Computed values

* Sn3Pt2RuLa3 [P-62m]: DFT (r2SCAN) plasma frequency 2.96 eV, rms Fermi velocity 3.61 ×10⁵ m/s, resistivity times mean free path 22.2 ×10⁻¹⁶ Ω m², lowest plasma frequency 2.88 eV, highest plasma frequency 3.13 eV, resistivity times mean free path along best axis 19.5 ×10⁻¹⁶ Ω m²
* BaReCl6 [R-3]: hybrid DFT (HSE06) calculated least direct gap 2.99 eV